Calculated properties

| compound | space group | method | mean distance from the Ga site to its 6 nearest neighbours [Å] |
|---|---|---|---|
| GaBiS$_{2}$ | No. 13 | PBEsol | 2.439 |
| Ga2Si2O7 | C2/m | r2SCAN | 2.019 |
| YSc3Ga2N6 | P2/m | HSE06 | 2.236 |
| Rb$_{2}$InGaS$_{4}$ | No. 10 | r2SCAN | 2.546 |
| Sc$_{2}$GaN$_{3}$ | No. 10 | PBEsol | 2.194 |
| ScGaAl$_{2}$N$_{4}$ | No. 10 | r2SCAN | 2.143 |
| ScGa2AlN4 | P2/m | r2SCAN | 2.128 |
| gallium orthoniobate (GaNbO$_{4}$) | No. 12 | r2SCAN | 1.991 |
| GaSbSeTe$_{2}$ | No. 12 | r2SCAN+D3(BJ) | 2.967 |